| compound | symmetry | system | functional | remark | log10 of the helium solubility (atoms per host atom) at 100 °C | log10 of the helium solubility (atoms per host atom) at 400 °C | log10 of the helium solubility (atoms per host atom) at 800 °C |
|---|---|---|---|---|---|---|---|
| Co | P63/mmc | interstitial He, ferromagnetic, under 1 bar of He, if no compound forms | RPBE | not checked against measurements | -70.2 | -41.4 | -28.0 |